Simulation summary

otherwise clean GaN(10-10), reaction NH2* → NH* + H* (decomposition of an adsorbed fragment; the group's H moves to a surface N atom that is three or more bonds from its site, and its N atom bonds to a surface Ga atom that is two bonds from its site) at two bonded surface atoms (Ga-NH2 and N-H), 1.32 nm² cell; transition-state theory on HSE06-D3(BJ)//r2SCAN+rVV10 (remark: r2SCAN+rVV10 missed its lab check on barriers); log10 of the rate constant of crossing the barrier in s⁻¹ (from an intermediate, 700 °C): 5.5; log10 of the rate constant of crossing the barrier in s⁻¹ (from an intermediate, 900 °C): 6.7; log10 of the rate constant of crossing the barrier in s⁻¹ (from an intermediate, 1100 °C): 7.6
amorphous SiO$_{2}$ bearing 4.1 OH groups per square nanometer, O atom (in C4H10O2Si; bonded to C and Si; one of 2 alike) of the adsorbed product of the step O-H* + O-Si(OEt)3* → (O)2Si(OEt)2* + EtOH (earlier: Si(OEt)4 binds at O-H and loses OEt as EtOH), 0.69 nm⁻² coverage; PBEsol ΔSCF on r2SCAN+rVV10 geometries (remark: not checked against measurements; one small patch, and a learned potential made the glass; the surface is metastable, as it has a lower form; the product may have lower forms); core-level O 1s binding-energy shift (relative to O bonded to C and Si in gaseous Si(OEt)4): 0.49 eV
anatase cell of 8 TiO$_{2}$ units with 4 of its titanium atoms replaced by tellurium, P1, one SQS, σ$_{ij}$ = 0, ideal anatase frame with a ≤ b; LDA (remark: the same calculation in r2SCAN+rVV10 missed its lab check; the anatase cell is partly reconstructed; functionals give different forms of the anatase cell; the cell is polar, so this may be a frozen ferroelectric's response); soft-mode frequency along a: 78 cm-1; soft-mode frequency along b: 107 cm-1; soft-mode frequency along c: 107 cm-1; soft-mode share of the ionic permittivity along a: 0.13; soft-mode share of the ionic permittivity along b: 0.17; soft-mode share of the ionic permittivity along c: 0.20
3R-molybdenum(IV) sulfide, Sn replacing S, substitutional site 3a, coordination number 3 with Mo ligands, mean bond length at the site 2.40 Å; HSE06; highest stable charge: 0.00 e; lowest stable charge: -2 e
the gas-phase dissociation ReOCl3 → ReCl3 + O; B2GP-PLYP-D3(BJ)//ωB97X-D3(BJ) (remark: not checked against measurements); bond dissociation energy at 0 K: 6.60 eV
gaseous GaH3(NMe3), name: trihydrido(trimethylamine)gallium; ωB97M-V without VV10//ωB97X-D3(BJ); dipole moment: 4.73 D
amorphous In-Zn oxide (In:Zn = 1:2), O atom (bonded to 1 In and 3 Zn; 3.15 Å from the defect) at an O vacancy holding one H (charge -1; as H on metal; the missing O was bonded to 1 In and 3 Zn; nearest metals In at 1.9 Å, Zn at 1.9 Å, Zn at 2.3 Å, Zn at 2.4 Å and Zn at 3.6 Å); LAK on r2SCAN geometries (remark: such values missed their lab check; a learned potential made the glass; it may ionize in a larger cell; metals trap two of the electrons, and in HSE06 such forms are almost never as stable as charge +1; the sign means little, as η is near 1); quadrupole coupling C_Q of ¹⁷O: 1.50 MHz
wurtzite Al$_{0.75}$Sc$_{0.25}$N with 8.33% of the anions replaced by P, 0 GPa, Al$_{36}$Sc$_{12}$P$_{4}$N$_{44}$ quasirandom supercell, single configuration, one polar domain; LDA (remark: not checked against measurements); piezoelectric constant e33: 2.48 C/m²; piezoelectric constant e31: -0.69 C/m²; piezoelectric constant e15: -0.24 C/m²; piezoelectric constant e31,f of a clamped film: -1.93 C/m²